Simulation summary

Within DFT-PBEsol, ordered Zr0.5Ti0.5Ge (R-3m) is found to have a basal-plane resistivity scaling figure of merit (ρ0λ) of 46.09 10⁻¹⁶ Ω m².
Within DFT-r2SCAN, Ba2N (R-3m) (+1.2% biaxial strain in the (0001) plane) is found to have a basal-plane resistivity scaling figure of merit (ρ0λ) of 28.76 10⁻¹⁶ Ω m², an out-of-plane (c-axis) ρλ product of 651.2 10⁻¹⁶ Ω m², a strain energy of 1.860 meV atom⁻¹ and an average in-plane stress (σxx + σyy)/2 (tensile > 0) of 0.761 GPa.
TiRuGe (P4/nmm) was studied in DFT-r2SCAN, where its basal-plane resistivity scaling figure of merit (ρ0λ) equals 20.18 10⁻¹⁶ Ω m², its out-of-plane (c-axis) ρλ product equals 26.81 10⁻¹⁶ Ω m², its Hill-averaged Poisson ratio equals 0.323, its speed of sound (longitudinal, polycrystalline) equals 5.433 km/s, its aggregate shear-wave velocity VS equals 2.780 km/s and its Debye temperature from elastic constants equals 367.1 K.
Within DFT-PBEsol, strontium subnitride (R-3m) (on the lattice of Ca2N) is found to have a basal-plane resistivity scaling figure of merit (ρ0λ) of 22.23 10⁻¹⁶ Ω m² and an out-of-plane (c-axis) ρλ product of 75.94 10⁻¹⁶ Ω m².
WC-type molybdenum phosphide (at 4 GPa) was studied in DFT-r2SCAN, where its basal-plane resistivity scaling figure of merit (ρ0λ) equals 12.92 10⁻¹⁶ Ω m² and its out-of-plane (c-axis) ρλ product equals 9.109 10⁻¹⁶ Ω m².
Within revPBE, CsN2 (I4/mmm) (on the lattice of CsO2) is found to have a basal-plane resistivity scaling figure of merit (ρ0λ) of 22.88 10⁻¹⁶ Ω m² and an out-of-plane (c-axis) ρλ product of 12.25 10⁻¹⁶ Ω m².
Within DFT-r2SCAN, diyttrium carbide (R-3m) (at 6 GPa) is found to have a basal-plane resistivity scaling figure of merit (ρ0λ) of 16.36 10⁻¹⁶ Ω m² and an out-of-plane (c-axis) ρλ product of 33.66 10⁻¹⁶ Ω m².
silver (Fm-3m) (-3% biaxial strain in the (001) plane, other dimensions held) was studied in PW91, where its basal-plane resistivity scaling figure of merit (ρ0λ) equals 8.083 10⁻¹⁶ Ω m² and its out-of-plane (c-axis) ρλ product equals 8.025 10⁻¹⁶ Ω m².
rocksalt hafnium nitride (Fm-3m) (+3% uniaxial strain along [001]) was studied in DFT-r2SCAN, where its basal-plane resistivity scaling figure of merit (ρ0λ) equals 6.529 10⁻¹⁶ Ω m², its out-of-plane (c-axis) ρλ product equals 7.043 10⁻¹⁶ Ω m², its strain energy equals 16.25 meV atom⁻¹ and its uniaxial stress σ (positive in tension) equals 14.35 GPa.
beta1-Cu3Al (Fm-3m) (+2.4% biaxial strain in the (001) plane) was studied in DFT-r2SCAN, where its basal-plane resistivity scaling figure of merit (ρ0λ) equals 7.103 10⁻¹⁶ Ω m² and its out-of-plane (c-axis) ρλ product equals 7.239 10⁻¹⁶ Ω m².
Within DFT-PBEsol, ZrIn (P4/nmm) is found to have a basal-plane resistivity scaling figure of merit (ρ0λ) of 8.077 10⁻¹⁶ Ω m² and an out-of-plane (c-axis) ρλ product of 11.85 10⁻¹⁶ Ω m².
Pd (Fm-3m) (+1.5% biaxial strain in the (001) plane) was studied in DFT-r2SCAN, where its basal-plane resistivity scaling figure of merit (ρ0λ) equals 4.372 10⁻¹⁶ Ω m², its out-of-plane (c-axis) ρλ product equals 4.453 10⁻¹⁶ Ω m², its strain energy equals 2.214 meV atom⁻¹ and its average in-plane stress (σxx + σyy)/2 (tensile > 0) equals 1.361 GPa.
Within DFT-r2SCAN, WMoBSi (P3m1) (on the lattice of WMoCSi) is found to have a basal-plane resistivity scaling figure of merit (ρ0λ) of 10.06 10⁻¹⁶ Ω m² and an out-of-plane (c-axis) ρλ product of 5.918 10⁻¹⁶ Ω m².
Within DFT-r2SCAN, Ta2Mo3 (R-3m) is found to have a basal-plane resistivity scaling figure of merit (ρ0λ) of 9.184 10⁻¹⁶ Ω m², an out-of-plane (c-axis) ρλ product of 11.27 10⁻¹⁶ Ω m², a Hill-averaged Poisson ratio of 0.317, a speed of sound (longitudinal, polycrystalline) of 5.421 km/s, an aggregate shear-wave velocity VS of 2.808 km/s and a Debye temperature from elastic constants of 367.7 K.
gamma-VH2 (Fm-3m) (-0.5% biaxial strain in the (001) plane) was studied in DFT-r2SCAN, where its basal-plane resistivity scaling figure of merit (ρ0λ) equals 7.182 10⁻¹⁶ Ω m², its out-of-plane (c-axis) ρλ product equals 6.852 10⁻¹⁶ Ω m², its strain energy equals 0.328 meV atom⁻¹ and its average in-plane stress (σxx + σyy)/2 (tensile > 0) equals -1.732 GPa.
Within DFT-PBEsol, hcp scandium (P6_3/mmc) (at 4.5 GPa) is found to have a basal-plane resistivity scaling figure of merit (ρ0λ) of 12.76 10⁻¹⁶ Ω m² and an out-of-plane (c-axis) ρλ product of 4.729 10⁻¹⁶ Ω m².
TaRhAl2 (P4/mmm) was studied in PW91, where its basal-plane resistivity scaling figure of merit (ρ0λ) equals 9.909 10⁻¹⁶ Ω m² and its out-of-plane (c-axis) ρλ product equals 15.52 10⁻¹⁶ Ω m².
Within DFT-PBEsol, Hf2Pd (I4/mmm) (on the lattice of Hf2Cu) is found to have a basal-plane resistivity scaling figure of merit (ρ0λ) of 12.71 10⁻¹⁶ Ω m² and an out-of-plane (c-axis) ρλ product of 9.984 10⁻¹⁶ Ω m².
NiAs-type IrSn (+1.6% biaxial strain in the (0001) plane) was studied in DFT-PBEsol, where its basal-plane resistivity scaling figure of merit (ρ0λ) equals 9.937 10⁻¹⁶ Ω m², its out-of-plane (c-axis) ρλ product equals 13.48 10⁻¹⁶ Ω m², its strain energy equals 7.334 meV atom⁻¹ and its average in-plane stress (σxx + σyy)/2 (tensile > 0) equals 3.652 GPa.
Within DFT-PBEsol, Al (Fm-3m) (+1.5% biaxial strain in the (001) plane, other dimensions held) is found to have a basal-plane resistivity scaling figure of merit (ρ0λ) of 4.897 10⁻¹⁶ Ω m² and an out-of-plane (c-axis) ρλ product of 5.041 10⁻¹⁶ Ω m².
Within DFT-PBEsol, HfZr2CN2 (P3m1) is found to have a basal-plane resistivity scaling figure of merit (ρ0λ) of 8.612 10⁻¹⁶ Ω m², an out-of-plane (c-axis) ρλ product of 9.465 10⁻¹⁶ Ω m², a Hill-averaged Poisson ratio of 0.227, a speed of sound (longitudinal, polycrystalline) of 7.309 km/s, an aggregate shear-wave velocity VS of 4.345 km/s and a Debye temperature from elastic constants of 626.0 K.
CoCuAl3 (P3m1) was studied in DFT-PBEsol, where its basal-plane resistivity scaling figure of merit (ρ0λ) equals 13.18 10⁻¹⁶ Ω m², its out-of-plane (c-axis) ρλ product equals 24.42 10⁻¹⁶ Ω m², its Hill-averaged Poisson ratio equals 0.231, its speed of sound (longitudinal, polycrystalline) equals 7.160 km/s, its aggregate shear-wave velocity VS equals 4.234 km/s and its Debye temperature from elastic constants equals 581.9 K.
Within DFT-PBEsol, B1 zirconium nitride (-1.5% biaxial strain in the (001) plane) is found to have a basal-plane resistivity scaling figure of merit (ρ0λ) of 6.372 10⁻¹⁶ Ω m², an out-of-plane (c-axis) ρλ product of 6.604 10⁻¹⁶ Ω m², a strain energy of 11.39 meV atom⁻¹ and an average in-plane stress (σxx + σyy)/2 (tensile > 0) of -10.76 GPa.
AlP2 (P6/mmm) was studied in DFT-PBEsol, where its basal-plane resistivity scaling figure of merit (ρ0λ) equals 4.697 10⁻¹⁶ Ω m² and its out-of-plane (c-axis) ρλ product equals 6.436 10⁻¹⁶ Ω m².
HfTaCN (P4/mmm) was studied in DFT-PBEsol, where its basal-plane resistivity scaling figure of merit (ρ0λ) equals 7.539 10⁻¹⁶ Ω m² and its out-of-plane (c-axis) ρλ product equals 6.993 10⁻¹⁶ Ω m².
Within DFT-PBEsol, ZrWC (P3m1) (on the lattice of TiWC) is found to have a basal-plane resistivity scaling figure of merit (ρ0λ) of 10.01 10⁻¹⁶ Ω m² and an out-of-plane (c-axis) ρλ product of 13.30 10⁻¹⁶ Ω m².
Within DFT-PBEsol, RuIr (P-3m1) is found to have a basal-plane resistivity scaling figure of merit (ρ0λ) of 4.910 10⁻¹⁶ Ω m² and an out-of-plane (c-axis) ρλ product of 5.772 10⁻¹⁶ Ω m².
Within DFT-PBEsol, bcc niobium (-0.75% biaxial strain in the (001) plane) is found to have a basal-plane resistivity scaling figure of merit (ρ0λ) of 3.809 10⁻¹⁶ Ω m², an out-of-plane (c-axis) ρλ product of 3.858 10⁻¹⁶ Ω m², a strain energy of 1.278 meV atom⁻¹ and an average in-plane stress (σxx + σyy)/2 (tensile > 0) of -1.756 GPa.
Ru3Ir (P-6m2) was studied in DFT-PBEsol, where its basal-plane resistivity scaling figure of merit (ρ0λ) equals 5.032 10⁻¹⁶ Ω m² and its out-of-plane (c-axis) ρλ product equals 5.708 10⁻¹⁶ Ω m².
Within DFT-r2SCAN, bcc barium (+1.2% uniaxial strain along [111]) is found to have a basal-plane resistivity scaling figure of merit (ρ0λ) of 26.80 10⁻¹⁶ Ω m², an out-of-plane (c-axis) ρλ product of 25.34 10⁻¹⁶ Ω m², a strain energy of 0.595 meV atom⁻¹ and a uniaxial stress σ (positive in tension) of 0.238 GPa.
Within DFT-r2SCAN, NbTa2C3 (P-3m1) is found to have a basal-plane resistivity scaling figure of merit (ρ0λ) of 7.382 10⁻¹⁶ Ω m², an out-of-plane (c-axis) ρλ product of 7.956 10⁻¹⁶ Ω m², a Hill-averaged Poisson ratio of 0.222, a speed of sound (longitudinal, polycrystalline) of 7.190 km/s, an aggregate shear-wave velocity VS of 4.299 km/s and a Debye temperature from elastic constants of 633.9 K.
B11 ZrAg was studied in DFT-PBEsol, where its basal-plane resistivity scaling figure of merit (ρ0λ) equals 11.74 10⁻¹⁶ Ω m² and its out-of-plane (c-axis) ρλ product equals 15.40 10⁻¹⁶ Ω m².